Sr6N3I2Cl (P-3m1) | r²SCAN+rVV10 | bulk modulus B 51 GPa
Li2RhAl (F-43m) | DFT-r2SCAN | real part of the relative permittivity at 633 nm -12 | ε2 at 633 nm 15
Zr3Co2NiAl3 (P-62m) | DFT-r2SCAN | electric field gradient Vzz at Al 1.00 ×10²¹ V/m² | aluminum electric field gradient (EFG) asymmetry parameter 0.26 | absolute value of the nuclear quadrupole coupling constant of aluminum 3.56 MHz | highest Al NQR frequency 1.06 MHz
CsCrP2S7 (C2) | DFT-r2SCAN | bulk modulus B 17 GPa
Ca3Zn2In (P4/mmm) | DFT-r2SCAN | CIELAB lightness L* 79 | a* value -1 | b* (CIELAB color) -3 | C* 3
SnAs2O4 (P21/c) | DFT-r2SCAN | second-order elastic constant C11 45.3 GPa | second-order elastic constant C12 6.1 GPa | second-order elastic constant C13 9.0 GPa | second-order elastic constant C22 49.1 GPa | second-order elastic constant C23 -0.6 GPa | second-order elastic constant C33 32.5 GPa
RbEu3F10 (Fm-3m) | DFT-r2SCAN | magnetic moment at the Eu site 5.88 Bohr magnetons
wolframite-type ScTaO4 | DFT-r2SCAN | effective mass of holes in the b direction 2.5 m_0 | effective hole mass along a direction tilted 8° from the normal to the a–b plane 3.1 m_0 | mh* (8° from a) 7.0 m_0
Cs2GeSe3 (C2/m) | DFT-HSE06 | calculated Eg^dir 2.79 eV | calculated Eg^SOC 2.66 eV
BiN2F3 (P21/m) | r²SCAN + SOC | bandgap (r2SCAN, SOC included) 4.74 eV
Na5GaPb2 (P21/m) | DFT-r2SCAN | average volume of sodium atoms by Bader partitioning 12.8 Å³ | average volume of gallium atoms by Bader partitioning 42.4 Å³ | average volume of lead atoms by Bader partitioning 71.3 Å³
GdSbO4 (P21/c) | DFT-r2SCAN | formation energy from the elements -2.57 eV atom⁻¹